{"compound": "orthorhombic Ru₂IrNi", "space_group": "Pmm2, #25", "system": "+0.5% [100] uniaxial strain", "method": "GGA-PBEsol", "density of states within about 0.2 eV of the Fermi energy [states/eV per atom]": 1.180, "average band velocity magnitude at E_F [10⁵ m/s]": 3.125, "strain energy E_s [meV/atom]": 0.373, "applied uniaxial stress (σ > 0 for tension) [GPa]": 2.075}
{"compound": "monoclinic HfWV₂Si₄", "space_group": "Pm, #6", "method": "GGA-PBE", "mean atomic volume [A^3/atom]": 14.6}
{"compound": "orthorhombic iron(II) disulfide", "method": "GW (G0W0@PBE)", "theoretical band gap [eV]": 0.81}
{"compound": "PdAuSn2", "space_group": "P-3m1", "method": "revPBE", "density of states within about 0.2 eV of the Fermi energy [states/eV per atom]": 0.370, "average band velocity magnitude at E_F [10⁵ m/s]": 9.280}
{"compound": "MgCd2SeTe2", "space_group": "Cm", "system": "+3% uniaxial strain along [010], other dimensions held", "method": "GGA-PBEsol", "remark": "without LO-TO splitting", "highest Γ-point phonon frequency [1/cm]": 266}
{"compound": "Ta4Co7Cu", "space_group": "C2/m", "system": "+0.5% biaxial strain in the (100) plane", "method": "AM05", "mean atomic volume [A^3/atom]": 12.4}
{"compound": "Y6AlGaC2", "space_group": "Fm-3m", "method": "PET-MAD-S 1.6 (machine-learned potential)", "mean atomic volume [A^3/atom]": 23.0}
{"compound": "rhombohedral ordered Sc₀.₈In₀.₂N", "space_group": "R3̄m, #166", "method": "r²SCAN", "m_e* [m_e]": 0.41}
{"compound": "tetragonal TiWRuAl₂", "space_group": "I4mm, #107", "method": "GGA-PBEsol", "remark": "without LO-TO splitting", "highest Γ-point phonon frequency [1/cm]": 379}
{"compound": "monoclinic AuAg₇InSn", "space_group": "Pm, #6", "method": "MACE-MPA-0 (machine-learned potential)", "mean atomic volume [A^3/atom]": 19.6}
{"compound": "rhombohedral Ca₂Hg₃Si", "space_group": "R3̄m, #166", "method": "GGA-PBE", "mean atomic volume [A^3/atom]": 24.4}
{"compound": "YGa2Al3N6", "space_group": "Cm", "method": "LDA", "m_e* [m_e]": 0.26}